First-principles data

Calculations on Cd2Ge2BiAs3 (space group C2, No. 5) with DFT (r2SCAN) (remark: without LO-TO splitting) yield a highest-frequency Γ mode without LO–TO splitting of 251 cm^-1.
Calculations on Ca2BiSbO6 (space group C2/m, No. 12) (at the lattice parameters of Ca2InSbO6) with DFT-PBEsol yield a min. optical phonon freq. at Γ (imag. as negative) of -83.00 cm^-1.
Calculations on NaLaHfSnO6 (space group R3, No. 146) with SCAN+rVV10 (remark: doubtful) yield a reciprocal of the direction-averaged inverse hole effective mass of 2.544 m_0 and a ΔE_mix vs. R3 NaLaSn2O6 and R3 NaLaHf2O6 of -10.63 meV atom⁻¹.
Calculations on Ta2Nb2CN (space group P3m1, No. 156) (-1% (0001) biaxial strain) with DFT (r2SCAN) yield a strain along the (0001) plane normal of 0.772 %.
Calculations on Al2BP2As (space group P3m1) with mBJ yield a computed lowest direct bandgap of 1.893 eV.
With MACE-MPA-0 (machine-learned potential), we obtain for ordered Hf0.5Ti1.5P (space group I4mm, No. 107) a min. optical phonon freq. at Γ (imag. as negative) of 113.3 cm^-1.
Calculations on Y3PdAg2 (space group P4/mmm) (at 1 GPa) with rev-vdW-DF2 yield an average volume per atom of 22.4 Å3/atom.
With DFT-PBEsol, we obtain for Rb3Ag3Sb2 (space group R-3m) (remark: without LO-TO splitting) a highest-frequency Γ mode without LO–TO splitting of 203 cm^-1.
Calculations on BeZn3Te4 (space group P-43m, No. 215) (+0.75% (111) biaxial strain) with DFT-PBEsol yield a static εr of 10.8.
Calculations on YAgO (space group P4/nmm, No. 129) with MS2 yield a N(E) within ~0.2 eV of EF of 0.144 states/eV per atom.
Calculations on Al6GaP4As3 (space group R3m, No. 160) with DFT (r2SCAN) yield a formation energy from the elements of -0.67 eV per atom.
Calculations on ordered Zn0.2Hg0.8Se (space group I-4m2, No. 119) with DFT-PBEsol yield a formation energy from the elements of -0.29 eV per atom.